First-principles data

At the HSE06 level, Ga3InP3As (Amm2, no. 38) (+1% uniaxial strain parallel to [001]) shows a calculated min. direct gap of 1.665 eV, an energy difference ΔE with respect to the unstrained lattice of 0.616 meV/atom and a σ (uniaxial, tension positive) of 0.894 GPa.
At the HSE06 level, Ga5In3P2As6 (R3m, no. 160) (-0.8% isotropic strain within the (0001) plane) shows a calculated min. direct gap of 0.674 eV, an energy difference ΔE with respect to the unstrained lattice of 1.471 meV/atom and a mean in-plane normal stress in the tension-positive convention of -1.229 GPa.